First-principles data

PBEsol predicts that substitutional manganese on the iron site (Mn(Fe)) (next to 4 Co, 4 Ni and 4 Pt) in Fe2Co3PtNi2 (Pmmm) (dopant: Mn, 25%) has an electronic density of states near the Fermi level (within about 0.4 eV) of 0.995 states/eV per atom, a spin polarization P close to the Fermi level of -27.98 %, a net spin magnetisation per cell of 23.78 μ_B and a largest single-site spin moment (m_max) of 3.034 μ_B. PBE gives a neutral Nb-on-Ta antisite in TaNb2N3 (P-6m2) (24-atom cell) an electronic density of states near the Fermi level (within about 0.4 eV) of 0.111 states/eV per atom. PBE gives InSn (Pm-3m) (remark: doubtful) an electronic density of states near the Fermi level (within about 0.4 eV) of 0.570 states/eV per atom and an enthalpy of mixing ΔH_mix with respect to pure Im-3m indium and Im-3m tin of 12.75 meV atom⁻¹. vdW-DF-C09 gives substitutional bismuth on the sulfur site (Bi(S)) in SnPtSSe3 (P3m1) (substituted fraction x = 1/4) (remark: doubtful) an electronic density of states near the Fermi level (within about 0.4 eV) of 0.223 states/eV per atom.